Relaxed structures from a DFT study of NH2 adsorbed on Ru(0001) precovered with 5.9 Cl per nm²

They can include metastable forms and reference structures, such as a clean host or a free molecule. Learned potentials proposed many of the starting structures, and made any amorphous part.

A slab (Cl6H2NRu64), relaxed in rev-vdW-DF2 with the first 32 atoms held:
73
Lattice="10.8425 0 0 -5.4212 9.3898 0 0 0 22.5" pbc="T T F"
Ru 0 1.565 6
Ru 2.711 1.565 6
Ru 5.421 1.565 6
Ru 8.132 1.565 6
Ru -1.355 3.912 6
Ru 1.355 3.912 6
Ru 4.066 3.912 6
Ru 6.777 3.912 6
Ru -2.711 6.26 6
Ru 0 6.26 6
Ru 2.711 6.26 6
Ru 5.421 6.26 6
Ru -4.066 8.607 6
Ru -1.355 8.607 6
Ru 1.355 8.607 6
Ru 4.066 8.607 6
Ru 1.355 0.783 8.138
Ru 4.066 0.783 8.138
Ru 6.777 0.783 8.138
Ru 9.487 0.783 8.138
Ru 0 3.13 8.138
Ru 2.711 3.13 8.138
Ru 5.421 3.13 8.138
Ru 8.132 3.13 8.138
Ru -1.355 5.477 8.138
Ru 1.355 5.477 8.138
Ru 4.066 5.477 8.138
Ru 6.777 5.477 8.138
Ru -2.711 7.825 8.138
Ru 0 7.825 8.138
Ru 2.711 7.825 8.138
Ru 5.421 7.825 8.138
Ru 2.721 1.547 10.278
Ru 5.422 1.546 10.265
Ru 0.008 1.552 10.256
Ru 8.129 1.556 10.265
Ru -1.354 3.912 10.258
Ru 1.358 3.913 10.262
Ru 4.072 3.884 10.268
Ru 6.783 3.906 10.258
Ru -2.706 6.245 10.264
Ru 0.006 6.252 10.275
Ru 2.701 6.262 10.275
Ru 5.439 6.267 10.269
Ru -4.064 8.606 10.277
Ru -1.35 8.629 10.29
Ru 1.357 8.602 10.284
Ru 4.07 8.597 10.268
Ru 1.402 0.769 12.34
Ru 6.742 0.775 12.322
Ru 9.494 0.791 12.308
Ru -0.016 3.115 12.303
Ru 5.44 3.145 12.312
Ru 8.154 3.116 12.31
Ru 2.687 3.171 12.31
Ru 1.363 5.439 12.335
Ru 6.763 5.446 12.317
Ru -1.359 5.477 12.314
Ru 4.09 5.472 12.279
Ru -2.705 7.767 12.31
Ru -0.002 7.786 12.324
Ru 2.739 7.829 12.339
Ru 5.396 7.84 12.343
Ru 4.026 0.792 12.572
N 2.512 0.765 14.075
Cl 9.452 2.401 14.269
Cl 5.6 4.639 14.289
Cl -1.403 6.932 14.283
Cl 5.661 0.777 14.44
Cl 2.07 4.331 14.398
Cl 4.055 7.883 14.387
H 2.493 1.603 14.666
H -2.906 9.329 14.681

A slab (Cl6H2NRu64), relaxed in rev-vdW-DF2 with the first 32 atoms held:
73
Lattice="10.8425 0 0 -5.4212 9.3898 0 0 0 22.5" pbc="T T F"
Ru 0 1.565 6
Ru 2.711 1.565 6
Ru 5.421 1.565 6
Ru 8.132 1.565 6
Ru -1.355 3.912 6
Ru 1.355 3.912 6
Ru 4.066 3.912 6
Ru 6.777 3.912 6
Ru -2.711 6.26 6
Ru 0 6.26 6
Ru 2.711 6.26 6
Ru 5.421 6.26 6
Ru -4.066 8.607 6
Ru -1.355 8.607 6
Ru 1.355 8.607 6
Ru 4.066 8.607 6
Ru 1.355 0.783 8.138
Ru 4.066 0.783 8.138
Ru 6.777 0.783 8.138
Ru 9.487 0.783 8.138
Ru 0 3.13 8.138
Ru 2.711 3.13 8.138
Ru 5.421 3.13 8.138
Ru 8.132 3.13 8.138
Ru -1.355 5.477 8.138
Ru 1.355 5.477 8.138
Ru 4.066 5.477 8.138
Ru 6.777 5.477 8.138
Ru -2.711 7.825 8.138
Ru 0 7.825 8.138
Ru 2.711 7.825 8.138
Ru 5.421 7.825 8.138
Ru 0.008 1.564 10.285
Ru 2.708 1.561 10.261
Ru 5.43 1.559 10.258
Ru 8.137 1.565 10.277
Ru -1.349 3.895 10.277
Ru 1.357 3.908 10.261
Ru 4.076 3.917 10.26
Ru 6.786 3.914 10.266
Ru -2.719 6.266 10.267
Ru 0.027 6.273 10.268
Ru 2.718 6.27 10.284
Ru 5.422 6.257 10.277
Ru -4.052 8.614 10.263
Ru -1.345 8.606 10.262
Ru 1.374 8.612 10.265
Ru 4.057 8.594 10.293
Ru 1.356 0.758 12.33
Ru 4.075 0.806 12.307
Ru 6.791 0.774 12.312
Ru 9.472 0.805 12.33
Ru 0.023 3.143 12.337
Ru 2.729 3.118 12.31
Ru 5.412 3.122 12.306
Ru 8.109 3.162 12.337
Ru 1.335 5.427 12.317
Ru 6.776 5.447 12.334
Ru -1.351 5.496 12.277
Ru 4.06 5.519 12.344
Ru -2.668 7.831 12.316
Ru -0.013 7.824 12.32
Ru 5.489 7.855 12.315
Ru 2.739 7.782 12.516
N 3.483 6.502 14.065
Cl 7.959 0.176 14.318
Cl 4.067 2.297 14.266
Cl -1.326 7.26 14.296
Cl 0.659 4.294 14.398
Cl 7.485 4.317 14.384
Cl -4.798 9.061 14.395
H 2.767 6.061 14.651
H 4.187 6.934 14.673

A slab (Cl6H2NRu64), relaxed in rev-vdW-DF2 with the first 32 atoms held:
73
Lattice="10.8425 0 0 -5.4212 9.3898 0 0 0 22.5" pbc="T T F"
Ru 0 1.565 6
Ru 2.711 1.565 6
Ru 5.421 1.565 6
Ru 8.132 1.565 6
Ru -1.355 3.912 6
Ru 1.355 3.912 6
Ru 4.066 3.912 6
Ru 6.777 3.912 6
Ru -2.711 6.26 6
Ru 0 6.26 6
Ru 2.711 6.26 6
Ru 5.421 6.26 6
Ru -4.066 8.607 6
Ru -1.355 8.607 6
Ru 1.355 8.607 6
Ru 4.066 8.607 6
Ru 1.355 0.783 8.138
Ru 4.066 0.783 8.138
Ru 6.777 0.783 8.138
Ru 9.487 0.783 8.138
Ru 0 3.13 8.138
Ru 2.711 3.13 8.138
Ru 5.421 3.13 8.138
Ru 8.132 3.13 8.138
Ru -1.355 5.477 8.138
Ru 1.355 5.477 8.138
Ru 4.066 5.477 8.138
Ru 6.777 5.477 8.138
Ru -2.711 7.825 8.138
Ru 0 7.825 8.138
Ru 2.711 7.825 8.138
Ru 5.421 7.825 8.138
Ru 0.005 1.545 10.262
Ru 2.708 1.548 10.281
Ru 5.423 1.553 10.26
Ru 8.144 1.555 10.263
Ru -1.351 3.908 10.262
Ru 1.358 3.884 10.267
Ru 4.073 3.911 10.258
Ru 6.782 3.912 10.258
Ru -2.707 6.243 10.262
Ru -0.009 6.266 10.267
Ru 2.729 6.264 10.278
Ru 5.423 6.255 10.278
Ru -4.063 8.63 10.291
Ru -1.349 8.604 10.278
Ru 1.362 8.596 10.268
Ru 4.071 8.603 10.283
Ru 4.022 0.767 12.34
Ru 6.782 0.789 12.31
Ru 9.521 0.776 12.322
Ru -0.009 3.145 12.31
Ru 5.442 3.117 12.306
Ru 8.114 3.115 12.307
Ru 2.746 3.171 12.312
Ru -1.337 5.447 12.32
Ru 4.063 5.438 12.334
Ru 1.337 5.469 12.278
Ru 6.785 5.478 12.314
Ru -2.714 7.767 12.304
Ru 0.029 7.841 12.339
Ru 2.685 7.828 12.342
Ru 5.429 7.787 12.33
Ru 1.399 0.793 12.57
N 2.913 0.761 14.075
Cl 6.81 2.41 14.269
Cl -0.173 4.649 14.288
Cl 6.822 6.938 14.282
Cl -0.238 0.802 14.438
Cl 3.356 4.332 14.399
Cl 1.366 7.912 14.386
H 2.932 1.598 14.668
H -2.514 9.323 14.681

A slab (Cl6H2NRu64), relaxed in rev-vdW-DF2 with the first 32 atoms held:
73
Lattice="10.8425 0 0 -5.4212 9.3898 0 0 0 22.5" pbc="T T F"
Ru 0 1.565 6
Ru 2.711 1.565 6
Ru 5.421 1.565 6
Ru 8.132 1.565 6
Ru -1.355 3.912 6
Ru 1.355 3.912 6
Ru 4.066 3.912 6
Ru 6.777 3.912 6
Ru -2.711 6.26 6
Ru 0 6.26 6
Ru 2.711 6.26 6
Ru 5.421 6.26 6
Ru -4.066 8.607 6
Ru -1.355 8.607 6
Ru 1.355 8.607 6
Ru 4.066 8.607 6
Ru 1.355 0.783 8.138
Ru 4.066 0.783 8.138
Ru 6.777 0.783 8.138
Ru 9.487 0.783 8.138
Ru 0 3.13 8.138
Ru 2.711 3.13 8.138
Ru 5.421 3.13 8.138
Ru 8.132 3.13 8.138
Ru -1.355 5.477 8.138
Ru 1.355 5.477 8.138
Ru 4.066 5.477 8.138
Ru 6.777 5.477 8.138
Ru -2.711 7.825 8.138
Ru 0 7.825 8.138
Ru 2.711 7.825 8.138
Ru 5.421 7.825 8.138
Ru -4.067 8.607 10.249
Ru 0 1.561 10.266
Ru 2.705 1.573 10.276
Ru 5.425 1.558 10.263
Ru 8.137 1.564 10.265
Ru -1.347 3.911 10.264
Ru 1.352 3.924 10.282
Ru 4.061 3.92 10.26
Ru 6.786 3.913 10.267
Ru 0.027 6.246 10.31
Ru -2.716 6.269 10.261
Ru 2.702 6.259 10.264
Ru 5.407 6.255 10.282
Ru -1.357 8.601 10.265
Ru 1.357 8.6 10.268
Ru 4.069 8.609 10.272
Ru 1.344 0.771 12.321
Ru 4.085 0.755 12.307
Ru 6.797 0.793 12.313
Ru 9.471 0.801 12.321
Ru 2.758 3.129 12.318
Ru 5.411 3.137 12.303
Ru 8.138 3.108 12.316
Ru 0.027 3.17 12.333
Ru 4.058 5.442 12.332
Ru -1.419 5.492 12.305
Ru 6.802 5.479 12.312
Ru 2.699 7.794 12.31
Ru 5.431 7.843 12.319
Ru -2.757 7.854 12.312
Ru -0.031 7.867 12.324
Ru 1.33 5.445 12.576
N 0.545 4.145 14.073
Cl 8.198 1.523 14.292
Cl 4.144 3.767 14.301
Cl -4.184 8.675 14.282
Cl -2.727 5.307 14.389
Cl 2.248 6.818 14.428
Cl -0.554 9.134 14.378
H 1.271 3.743 14.675
H -0.195 4.535 14.666

A slab (Cl6Ru64), relaxed in rev-vdW-DF2 with the first 32 atoms held:
70
Lattice="10.8425 0 0 -5.4212 9.3898 0 0 0 22.5" pbc="T T F"
Ru 0 1.565 6
Ru 2.711 1.565 6
Ru 5.421 1.565 6
Ru 8.132 1.565 6
Ru -1.355 3.912 6
Ru 1.355 3.912 6
Ru 4.066 3.912 6
Ru 6.777 3.912 6
Ru -2.711 6.26 6
Ru 0 6.26 6
Ru 2.711 6.26 6
Ru 5.421 6.26 6
Ru -4.066 8.607 6
Ru -1.355 8.607 6
Ru 1.355 8.607 6
Ru 4.066 8.607 6
Ru 1.355 0.783 8.138
Ru 4.066 0.783 8.138
Ru 6.777 0.783 8.138
Ru 9.487 0.783 8.138
Ru 0 3.13 8.138
Ru 2.711 3.13 8.138
Ru 5.421 3.13 8.138
Ru 8.132 3.13 8.138
Ru -1.355 5.477 8.138
Ru 1.355 5.477 8.138
Ru 4.066 5.477 8.138
Ru 6.777 5.477 8.138
Ru -2.711 7.825 8.138
Ru 0 7.825 8.138
Ru 2.711 7.825 8.138
Ru 5.421 7.825 8.138
Ru 0.018 1.555 10.267
Ru 2.708 1.554 10.276
Ru 5.425 1.557 10.266
Ru 8.129 1.559 10.265
Ru -1.355 3.913 10.261
Ru 1.365 3.912 10.268
Ru 4.067 3.894 10.271
Ru 6.784 3.91 10.261
Ru -2.705 6.26 10.266
Ru 0.009 6.252 10.273
Ru 2.704 6.263 10.278
Ru 5.44 6.271 10.273
Ru -4.062 8.611 10.278
Ru -1.358 8.612 10.274
Ru 1.364 8.605 10.284
Ru 4.07 8.596 10.27
Ru 1.374 0.771 12.319
Ru 4.083 0.798 12.349
Ru 6.742 0.786 12.337
Ru 9.499 0.798 12.311
Ru -0.011 3.11 12.31
Ru 2.67 3.126 12.344
Ru 5.444 3.145 12.317
Ru 8.15 3.123 12.317
Ru 1.371 5.438 12.341
Ru -1.363 5.494 12.319
Ru 4.087 5.47 12.291
Ru 6.772 5.459 12.322
Ru -2.702 7.819 12.34
Ru -0.006 7.796 12.312
Ru 2.744 7.83 12.344
Ru 5.403 7.86 12.352
Cl 9.453 2.383 14.266
Cl 5.615 4.632 14.288
Cl -1.42 6.949 14.271
Cl 5.44 0.775 14.384
Cl 2.077 4.354 14.384
Cl 4.036 7.831 14.389
